r2SCAN meta-GGA predicts that Nd2Sc13Hf15N30 (C2/m) has a density of 9.32 g/cm³ and an energy above competing phases of 33 meV/atom.
r2SCAN meta-GGA predicts that Sb4SiS8 (F-43m) has a volume of 25.9 Å³ per atom.
r2SCAN meta-GGA predicts that Ni3Ge2 (P63/m) has a bulk modulus of 175 GPa.
NEVPT2 gives Mg2Ti3O8 (P63mc) an energy of Ni²⁺'s ³T2 band of 1.01 eV, an energy of Ni²⁺'s ³T1(F) band of 1.71 eV and an energy of Ni²⁺'s ³T1(P) band of 3.33 eV.
DFT (PBEsol) predicts that the (110) surface of Hf2Sb (I4/mmm) has a surface energy of 1.52 J/m².
r2SCAN+U+rVV10 gives the NaNi2AlO6 (13-4) surface (Cc) (spin-restricted) (remark: may be polar) a surface energy of 1.33 J/m².
r2SCAN meta-GGA predicts that the Y2ReIr3 (02-21) surface (R-3m) has a work function of 3.88 eV.
r2SCAN meta-GGA predicts that Pd5Pb (C2/m) has a volume of 16.3 Å³ per atom.
HSE06 hybrid DFT gives Cu5AlS4 (I-4) a calculated least direct gap of 2.48 eV.
r2SCAN meta-GGA gives VNi4Pt6Au3 (P4/mmm) a volume of 14.3 Å³ per atom.
r2SCAN meta-GGA gives Dy16O23(O2) (P1) (remark: 4f moments left out) a net moment of 0.00 μB per atom.
r2SCAN+rVV10 gives CsCuSnS3 (P2221) a net moment of 0.00 μB per atom.
r2SCAN meta-GGA gives AgTaS3 (Cmcm) a shear modulus of 39 GPa and a Young's modulus of 102 GPa.
r2SCAN meta-GGA gives LiScPt2 (Fm-3m) a net moment of 0.00 μB per atom.
r2SCAN+rVV10 gives TlI-type thallium bromide a density of 7.22 g/cm³, an energy above competing phases of 9 meV/atom and a cohesive energy of 2.86 eV/atom. When TlBr (CsCl type, Pm-3m) is measured, the cohesive energy is 111.5 kcal/mol. When TlBr (cubic, Pm-3m) is measured, the density is 7.4529 g/cm³ (single crystal, 298 K).
r2SCAN meta-GGA predicts that Yb2AlTaO6 (P21/c) has a volume of 11.1 Å³ per atom.